Computed values

[r2SCAN+rVV10 with HSE06 band edges] I-42d AgAlS2(101) on P4mm BaTiO3(100): VBO (AgAlS₂ relative to BaTiO₃) = 2.23 eV, CBO (AgAlS₂ relative to BaTiO₃) = 2.14 eV
[r2SCAN+rVV10 with HSE06 band edges] P3₁21 GeO₂(101̄0)/P6₃/mmc WSe₂(0001) junction: VBO (GeO₂ relative to WSe₂) = -4.09 eV, CBO (GeO₂ relative to WSe₂) = -0.08 eV
[r2SCAN+rVV10 with HSE06 band edges] Immm RbO(001)/Pnnm In₄Se₃(010) junction: VBO (RbO relative to In₄Se₃) = 0.07 eV, CBO (RbO relative to In₄Se₃) = 2.95 eV
[r2SCAN+rVV10 with HSE06 band edges] P4̄m2 Si₃Ge(210) [diamond structure (310)]/I4̄2d CdGeAs₂(110) junction: VBO (Si₃Ge relative to CdGeAs₂) = 0.26 eV, CBO (Si₃Ge relative to CdGeAs₂) = 0.63 eV
[r2SCAN+rVV10 with dielectric-dependent hybrid r2SCAN band edges] I4̄2d CuAlSe₂(110)/F4̄3m CuBr(110) junction (remark: this method missed its lab check): VBO (CuAlSe₂ relative to CuBr) = 0.27 eV, CBO (CuAlSe₂ relative to CuBr) = 0.15 eV
[r2SCAN+rVV10] I4̄2d MgSiAs₂(100)/I4̄2d MgGeP₂(100) junction, fit 2 (remark: not checked against measurements): VBO (MgSiAs₂ relative to MgGeP₂) = 0.27 eV, CBO (MgSiAs₂ relative to MgGeP₂) = 0.03 eV
[r2SCAN+rVV10 with HSE06 band edges] R-3c AlF3(10-14) on F-43m AlAs(110): VBO (AlF₃ relative to AlAs) = -7.02 eV, CBO (AlF₃ relative to AlAs) = 1.75 eV
[r2SCAN+rVV10 with HSE06 band edges] Fm-3m GeTe(100) on Fm-3m AgCl(100): VBO (GeTe relative to AgCl) = 1.20 eV, CBO (GeTe relative to AgCl) = -0.88 eV